Calculated properties

When the gas-phase protolysis ZrCl2I2 + HI → ZrClI3 + HCl is calculated with ωB97X-D3(BJ), the reaction entropy change ΔS at 298 K and a pressure of 1 bar is -9.6 J/(mol K) and the ΔZPE of reaction is 2.2 kJ/mol. When N_i point defect near the interface of a-HfO2 on a-In3GaZn2O8 (0.6 Å into the amorphous In3GaZn2O8 from interface 2, bonded to 2 O at charge +3, bonded to 2 Hf + 1 In + 1 O at charge -1) is calculated with TASK (remark: one site in one model; includes a wider rearrangement of the stack; not converged with the cell's size; the same calculation in HSE06 missed its lab check), the effective correlation energy U_eff at charge state +2 is 0.00 eV, the effective correlation energy U_eff at charge state +1 is -0.83 eV and the effective correlation energy U_eff at charge state 0 is 1.43 eV. We ran HSE06-D3(BJ)//r²SCAN+rVV10 on the reaction Cu* + 2 Cl* + H(Me2amd)(g) → Cu vacancy + CuCl(Me2amd)(g) + HCl(g) (Me2amd = N,N'-dimethylacetamidinate) at a top Cu atom (originally bonded to 4 Cl) on CuCl2(001) surface (1.67 nm^2 surface supercell) (remark: r2SCAN+rVV10 missed its lab check on which materials etch; a lower magnetic state may exist; its electronic state is in doubt) and found that its ΔE_overall per atom removed is 3.65 eV. We ran one-shot HSE06 on r²SCAN+rVV10 orbitals and geometries on a substrate-free HfO2 film with a thickness of 6 cation layers, cut parallel to the (111) plane of the polar Pca21 crystal (polar axis c, with 1 × (OH⁻ added on the positive face and H⁺ added on the negative face), doped with 1 Al for Hf and 1 interstitial H per 45 Å² cell, dopants in the middle layers) (remark: not checked against measurements; sensitive to the arrangement of H; the k-mesh can miss a band edge) and found that its ionisation potential at the positive polar surface is 7.31 eV, its IP (P⁻ surface) is 6.99 eV, its electron affinity E_vac − EC on the side with positive bound polarization charge is 1.63 eV, its χ (P⁻ surface) is 1.31 eV and its calculated band-gap energy (counting any surface states) is 5.68 eV. When the tetragonal (P42/nmc) phase of Hf0.5Zr0.5O2 doped with Ca on 6.25% of cation sites, with 3.12% of the O sites vacant for charge compensation (in-plane lattice fixed to the polar phase's (001) plane at -2% biaxial strain, most stable orientation of this phase, one Hf15Zr15Ca2O62 special quasirandom structure) is calculated with LDA (remark: the same calculation in r2SCAN+rVV10 missed its lab check; the tetragonal cell is distorted, and is tetragonal only on average), the total energy relative to the ferroelectric orthorhombic (Pca2_1) film is -34.0 meV per formula unit. When H interstitial near the nitrided SiO2/4H-SiC interface on the polar (0001) and (000-1) faces (0.2 Å into the a-SiO2 film from interface 2 (C-polar 4H-SiC(000-1) in contact with nitrided SiO2), 1-fold N-coordinated at charge +1, 1-fold C-coordinated at charge -1) is calculated with HSE06 (remark: one site in one model; shallow levels aren't counted; includes a wider rearrangement of the stack; its rebonding leaves an atom further out short of a bond), the favored charge state with the Fermi energy at the 4H-SiC VBM is 1 e and the q(EF = EC), 4H-SiC is -1 e. We ran PBEsol on r²SCAN+rVV10 geometries on a shorted capacitor of tetragonal (P4mm) PbZr0.5Ti0.5O3 (001) between Ir(001) electrodes (17 cation planes thick, ending in (Zr,Ti)O2, ordered alloy, fcc Ir strained to fit the film, abrupt single-domain model) (remark: not checked against measurements; carriers spilled into the film in r2SCAN+rVV10, so barriers and fields reflect a pinned band edge, not the interface) and found that its Ez in the film (+z along the out-of-plane polarization) is -3.2 MV/cm. We ran r²SCAN on an In atom (bonded to 5 O at 2.09 to 2.17 Å) in amorphous indium zinc oxide with an atomic In:Zn ratio of 2:1 (defect-free quenched configuration #4) (remark: such values missed their lab check, which had only other elements; a learned potential made the glass) and found that its ¹¹⁵In quadrupolar coupling constant C_Q is 247 MHz and its EFG tensor asymmetry is 0.19. When a surface O atom (bonded to 2 La, and to Si of the adsorbate; accepting an H bond from O; level with the adsorbate-free surface's top heavy atom) beside the adsorbed product of the step O-H* + SiH3(NiPr2) → O-SiH3* + HNiPr2 on hydroxylated hexagonal La2O3(0001), with 10.0 OH per nm² (coverage 0.83 per nm²) is calculated with HSE06 ΔSCF on r²SCAN+rVV10 geometries (remark: its lab check passed, but had no case like this; one of several forms of this termination; the surface is metastable, as it has a lower form; the substrate's O line converged slowly; the product may have lower forms; a little less sure, as it converged slowly), the binding energy offset of the oxygen 1s photoemission peak from the substrate's own peak is 2.13 eV. When an unsupported (100) film of bct (P42/mnm) ZnO, 6 cation layers thick (indices based on a 5.5 × 5.5 × 3.3 Å unit cell, 2×1 supercell, coverage of 2 H2O per 36 Å² on each side) is calculated with one-shot HSE06 on r²SCAN+rVV10 orbitals and geometries (remark: not checked against measurements; sensitive to the arrangement of H; the k-mesh can miss a band edge), the ionisation energy (mean of both faces) is 6.80 eV, the electron affinity χ (two-surface average) is 3.92 eV and the calculated band-gap energy (counting any surface states) is 2.88 eV. When a Si_{Al} center in theta-Al2O3 (charge 0, spin 1/2, on the Al site with 4 O at a mean 1.77 Å, about C1 symmetry, nucleus: O with 1 Si at 1.75 Å and 3 Al at 1.99 to 2.07 Å, 1.75 Å from the atom with the most spin) is calculated with HSE06 (remark: this charge is never the stable one), the ¹⁷O principal hyperfine coupling constant (smallest in magnitude) is -105 MHz, the oxygen-17 hyperfine interaction tensor eigenvalue with the middle absolute value is -106 MHz, the principal component of A(¹⁷O) with the largest absolute value is -135 MHz and the core correction A1c to the ¹⁷O Fermi-contact hyperfine coupling is 5.69 MHz. When the Al_{Hf}-F_{O} associate in ferroelectric orthorhombic HfO2 (charge -1, spin 1/2, on the O site with 3 Hf at a mean 2.10 Å, about C1 symmetry, nucleus: Hf with 6 O at 2.05 to 2.38 Å and 1 F at 2.47 Å, with the most spin) is calculated with HSE06 (remark: hardly checked against measurements for such a metal; this charge is never the stable one; the electron may be partly the host's own; the orbital term is left out, and may be large; the isotropic part lacks core polarization), the smallest-magnitude principal value of the ¹⁷⁷Hf hyperfine tensor is 7.52 MHz, the principal component of A(¹⁷⁷Hf) with the second-largest magnitude is 10.2 MHz and the largest-magnitude principal value of the ¹⁷⁷Hf hyperfine tensor is 28.4 MHz. We ran PBEsol on r²SCAN geometries on vacancy-mediated niobium diffusion in CuAl2 (I4/mcm) (substitutional on the Al site, paired with an Al vacancy, chemical potentials limited by the elemental phases or spontaneous vacancy formation, competing compounds neglected) (remark: the same calculation in r2SCAN missed its lab check; diffusion in real samples may be far faster) and found that its Ea for diffusion, equilibrium cv, Cu-rich is 1.93 eV and its Ea for diffusion, equilibrium cv, Al-rich is 2.19 eV. We ran HSE06 on r²SCAN geometries on an O atom (bonded to 2 In and 2 Zn; to 2 In and 1 Zn without the defect; 3.43 Å from the defect) at interstitial H (charge -1; as a hydroxyl; nearest metals Zn at 2.5 Å, Zn at 2.8 Å, In at 2.8 Å, In at 2.8 Å and Zn at 2.8 Å) in amorphous indium gallium zinc oxide with an atomic ratio of In:Ga:Zn = 5:1:3 (remark: such values missed their lab check; a learned potential made the glass; it may ionize in a larger cell; metals trap two of the electrons, and in HSE06 such forms are almost never as stable as charge +1; includes a lasting rearrangement of the glass) and found that its NQCC C_Q for ¹⁷O is -3.88 MHz. We ran rev-vdW-DF2 on the reaction Sc(acac)3* → Sc(acac)2* + acac* on Al/Sc-terminated Al3Sc(111) precovered with 4.9 CH3 per nm² (2.03 nm² cell, acac: acetylacetonate) (remark: this method missed its lab check on clean surfaces' barriers; DFT didn't follow the whole path) and found that its reaction barrier measured from the adsorbed reactant is 0.99 eV and its transition-state energy relative to the gas-phase reactant is -0.46 eV. When B bound to the Si vacancy in TaSi2 (P6222) (B coordinated by 7 Si and 5 Ta, vacancy formation energy included, B from B2H6 releasing H2, removed Si referenced to elemental Si) is calculated with PBEsol on rescaled r²SCAN geometries (remark: not checked against measurements), the solution energy without ZPE correction is 1.61 eV and the impurity solution energy after r2SCAN zero-point correction is 1.23 eV. We ran r²SCAN ΔSCF on an In atom (with a share of the trapped electrons; neighbours O at 2.21, 2.23, 2.27 and 2.42 Å; nearest metal Zn at 2.75 Å; 1.99 Å from the defect) at an O vacancy holding one H (charge -1; as H on metal; the missing O was bonded to 1 In and 3 Zn; nearest metals Zn at 1.3 Å, In at 2.0 Å, Zn at 2.1 Å, Zn at 2.3 Å and Zn at 3.1 Å) in amorphous indium zinc oxide with an atomic In:Zn ratio of 1:3 (remark: not checked against measurements; a learned potential made the glass; it may ionize in a larger cell; metals trap two of the electrons, and in HSE06 such forms are almost never as stable as charge +1; without the cell's charged background, about 0.2 eV higher per unit of positive charge) and found that its In 3d chemical shift in binding energy, referenced to the average of all In sites in the defect-free film is -0.25 eV. When Si on In's site next to Ti on In's site in bixbyite In2O3 (Ia-3) (charge +2, on the In site with 6 O at 2.13 to 2.23 Å, atom: O with 1 Si at 1.69 Å and 2 In at 2.33 to 2.47 Å, 1.7 Å from the defect) is calculated with PBEsol ΔSCF on r²SCAN geometries (remark: such values missed their lab check), the O 1s core-electron binding energy shift (ΔCEBE) relative to the pristine lattice is 1.04 eV. When the band of the Hf-O stretch of O bonded to Hf and three Zr (mixed with the Zr-O stretch of O bonded to Hf and three Zr; Hf-O stretch of OH bonded to Hf and two Zr; one mode per cell) at the reacting site after the step O-HfCl3* + H2O → O-HfCl2(OH)* + HCl (earlier: HfCl4 binds at O-H and loses Cl as HCl) on OH-terminated monoclinic ZrO2(-111) (4.5 bridging OH nm⁻²) (supercell cross-section 1.3 nm²) is calculated with GGA-PBEsol (remark: not checked against measurements; the product may have lower forms; less sure, as it couples to atoms that were held), the surface-normal component of the infrared intensity per cell is 1.8 km/mol. We ran ωB97M-V/SMD//B3LYP-D4 on the oxidation of the Si-Si linkage in SiF3-SiH2F (a molecular model of silicon) in aqueous media with H2O2 as the oxidant (stepwise oxidation mechanism, 3 additional explicit waters, etchant concentration 1 mol/L) (remark: this method missed its lab check) and found that its complexation free energy at 25 °C (reactant complex minus separated reactants) is 12.0 kJ/mol, its Gibbs free energy change at 25 °C from the separated reactants to transition state 1 (Si-O bond-forming step) is 19.8 kJ/mol, its IM1 Gibbs energy minus the sum of the isolated reactant Gibbs energies (bond unbroken, T = 25 °C) is 8.6 kJ/mol, its ΔG(separated reactants → TS2) at 25 °C (H transfer) is 14.2 kJ/mol, its Gibbs energy of intermediate II relative to the separated reactants, prior to bond cleavage, 25 °C is 13.4 kJ/mol and its Gibbs energy of the third transition state relative to the separated reactants (2 Si-O bonds form, Si-Si breaks, O-O breaks and H transfer, 25 °C) is 39.2 kJ/mol. We ran HSE06 ΔSCF on r²SCAN geometries on a metal with a share of the trapped electrons at an O vacancy (charge 0) in amorphous In-Ga-Zn oxide (In:Ga:Zn = 2:1:3) (remark: not checked against measurements; a learned potential made the glass; some sites may ionize in a larger cell) and found that its site-averaged Ga 2p CLS (7 Ga sites, site BE minus mean Ga BE in the defect-free film) is -0.67 eV, its Ga 2p XPS binding-energy shift from the element's average in the defect-free film (lowest of 7 sites occupied by Ga) is -1.41 eV, its Ga 2p chemical shift with respect to the average Ga 2p binding energy in the defect-free film, highest of 7 sites where that atom is gallium is -0.41 eV and its 1σ width of the Ga 2p core-level shift (CLS) distribution for the 7 sites where that species is Ga is 0.34 eV. We ran GGA-PBEsol on the band of the antisymmetric N-C stretch of CH3 bonded to N (mixed with the rock of CH3 bonded to N; the lower in wavenumber of 2 such; one mode per cell) at the reacting site after the step O-Mo(NMe2)3* → O-MoH(NMe2)2* + MeN=CH2 (earlier: Mo(NMe2)4 binds at O-H and loses NMe2 as HNMe2) on α-cristobalite SiO2(101) with 4.9 single silanols per nm² (1.6 nm² cell) (remark: not checked against measurements; the product may have lower forms; rough, from few k-points) and found that its in-plane IR intensity per cell (x + y) is 0.3 km/mol. We ran r²SCAN+rVV10//rev-vdW-DF2 on the reaction MoCl4* → MoCl3* + Cl* on Si-terminated Mo5Si3(110) (remark: this method puts whole depositions too far uphill; a bond is so stretched that an adsorbate may be little more than its pieces) and found that its reaction energy at infinite separation of the adsorbed species is -1.41 eV. We ran HSE06 on the C_{N}-O_{N} associate in h-BN (P63/mmc) (at the measured lattice, charge +1, spin 1/2, about Cs symmetry, nucleus: B with 2 N at 1.43 Å and 1 C at 1.52 Å, 1.52 Å from the atom with the most spin) and found that its CQ(¹¹B) is 4.10 MHz, its asymmetry parameter of the electric-field-gradient (EFG) tensor is 0.13, its Voronoi spin population of the atom is 0.025 electrons and its spin-up minus spin-down s occupation in the atom's PAW sphere is -0.003 electrons. When a C atom (in C4H10AlO; bonded to 3 H and C; one of 2 alike) of reacted AlMe2(OiPr) (split into C4H10AlO (on Al and N) and CH3 (on Al)) on bare AlN(10-10) (coverage 0.59 per nm²) is calculated with HSE06 ΔSCF on r²SCAN+rVV10 geometries (remark: its lab check passed, but had no case like this; other products may be lower), the binding energy Eb of the carbon 1s level with respect to the vacuum level of the surface without adsorbates (calibrated to one measured line) is 289.76 eV. When an isolated Mo adatom at the A step of stepped Mg(0001) (square microfacet) is calculated with r²SCAN+rVV10 (remark: this method missed its lab check on metal adatoms; one such structure, met by chance), the E_ads relative to the isolated atom, incorporated or surface-restructured configuration is -3.691 eV. When the Zr_{Sc}-Vac_{O} associate in bixbyite Sc2O3 (q = -1, 6-fold coordinated Sc site, host Sc–O bond lengths 2.08–2.16 Å) is calculated with r²SCAN (remark: the vacancy's electrons may be shared out unevenly), the Bader atomic charge at a single Sc site (distance to defect centre: 2.8 Å) is 1.85 e, the Bader atomic charge at a single O site (distance to defect centre: 3.2 Å) is -1.39 e, the Bader atomic charge at a single O site (distance to defect centre: 3.3 Å) is -1.40 e, the q_Bader(O) averaged over 3 atoms 3.5 Å from the defect center is -1.40 e, the Bader atomic charge at a single Sc site (distance to defect centre: 3.5 Å) is 2.01 e and the q_Bader(O) averaged over 2 atoms 3.6 Å from the defect center is -1.39 e. We ran TASK on interstitial H near the interface of nitrided SiO2 on Si(110) (5.1 Å into the amorphous SiO2 from interface 2, bonded to 1 O at charge +1, bonded to 1 Si at charge -1) (remark: one site in one model; its depth differs with its charge; the same calculation in HSE06 missed its lab check) and found that its (+1/-1) charge transition level above the Si VBM is 0.33 eV. When the gas-phase dissociative ionization e⁻ + BMe2(NC4H8) → BMe2 + NC4H8⁺ (rearranged) + 2 e⁻ (ligand: pyrrolidino) is calculated with B2GP-PLYP-D3(BJ)//ωB97X-D3(BJ) (remark: not checked against measurements), the thermochemical reaction threshold ΔE(0 K) is 10.46 eV. We ran PBEsol at r²SCAN's lattice on Mg on C's site next to N on C's site in C (Fd-3m) (charge 0, Cs but nearly C3v symmetry, atom: the defect's N, with 3 C and 1 Mg as neighbours) and found that its Einstein wavenumber ν̃_E in the stiffest direction with the remaining atoms held fixed is 939 cm⁻¹. When a Zr atom (bonded to 4 N, and to O of the surface) of intact adsorbed Zr(NMe2)4 on bare (100) face of MgO (at a coverage of 0.71/nm²) is calculated with HSE06 ΔSCF on r²SCAN+rVV10 geometries (remark: not checked against measurements; less sure for a transition metal in a compound), the zirconium 3d5/2 core-level binding energy shift relative to Zr with 4 N neighbours in gaseous Zr(NMe2)4 is -0.13 eV. We ran rev-vdW-DF2 on the decomposition of surface-bound CH3OH to surface-bound CH2OH and H on Mo(321) with 3.0 coadsorbed (CH3)3CN per nm² (cell cross-section 1.67 nm^2) (remark: this method missed its lab check on clean surfaces' barriers; the layer has a lower arrangement that the search missed; the layer rearranges into a higher form than its reference, and a lower one may exist; the search may have missed a lower arrangement of the layer) and found that its reaction barrier measured from the adsorbed reactant is 0.85 eV and its Ea of the reverse step, with the products adsorbed apart as the reference is 1.64 eV.